Q: What does DFT (LDA) give for RhCoAs2S2 [P2_1]?
A: The volume is 14.6 Å³/atom.

Q: What does PET-OMat-S (machine-learned potential) give for Co3Fe5B8 [Cm]?
A: The volume is 7.9 Å³/atom.